DFT results

HSE06 predicts that a neutral Mn interstitial in CaMnOS (Cmc21) (32-atom cell) (remark: not the ground state) has a computed largest energy gap near the Fermi level of 0.940 eV, a computed occupied-unoccupied gap of 0.940 eV, a net spin magnetic moment per cell of 43 Bohr magnetons and a maximum local spin moment of 4.183 Bohr magnetons. GGA-PBEsol gives a Re(Zr) center (4-fold site) in Zr3GeO8 (I-42m) (8.33% Re) (remark: doubtful: two programs disagree under PBEsol) a maximum local spin moment of 0.529 Bohr magnetons. LDA gives a (001) film of NiSi (about 11 Å thick, with Pt for the outermost Ni) a computed E_g of 0.00 eV. HSE06 predicts that the (110) B4CO4 surface (I-4) (8.1 Å film) has an electron affinity of 2.29 eV. HLE17 gives a neutral Va(Cr) center (next to 2 Cr and 6 V) in V3Cr5 (Im-3m) (32-atom cell) a mean density of states in a window of roughly ±0.4 eV centred on E_F of 0.963 states/eV per atom. GGA-PBEsol predicts that an Au(Zn) center (site 2 of 2) in Rh3Zn (R-3m) (1 in 9) has a mean density of states in a window of roughly ±0.4 eV centred on E_F of 1.222 states/eV per atom. LDA predicts that Cr substituting for Co in CoPtF6 (P-31c) (25% Cr) has a net spin magnetic moment per cell of 11 Bohr magnetons and a maximum local spin moment of 2.576 Bohr magnetons. HSE06 gives the (110) La2AgP2O surface (C2/m) (12.1 Å film) an E_surf of 1.05 J m⁻². MGGAC predicts that Ir substituting for Mg in Mg2PN3 (Cmc21) (1 in 12) has a net spin magnetic moment per cell of 1.002 Bohr magnetons and a maximum local spin moment of 0.678 Bohr magnetons. MS1 gives an isolated sheet of NbSe2Br2 (C2/m) (1 layer) an electron effective mass m* of 0.90 m_0. vdW-DF3-opt1 predicts that Nb3Ag2 (I4/mmm) has a computed E_g of 0.00 eV. EAM (force field) gives Ni6Fe4CoPt (P1) a volume of 11.2 Å3/atom. r2SCAN+D3(BJ) gives α-tin(II) oxide (P4/nmm) a mean density of states in a window of roughly ±0.4 eV centred on E_F of 0.039 states/eV per atom. r²SCAN gives SnPb5SeS5 (Pm) a ΔE_f of -0.63 eV atom⁻¹. r²SCAN predicts that a N(O) center in Sc3GaO (Pm-3m) (1 in 7) has a mean density of states in a window of roughly ±0.4 eV centred on E_F of 0.588 states/eV per atom. GGA-PBEsol predicts that the (100) Fe4Co3 surface (I4/mmm) (4.2 Å film) has a magnetic moment per atom of 2.39 μ_B/atom.